First-principles data

1. Al$_2$Si$_2$Sn [P6$_3$/mmc]: r²SCAN energy of formation 0.23 eV per atom
2. NbMoMn3P5 [P21/m]: r2SCAN+rVV10 energy of formation -0.71 eV per atom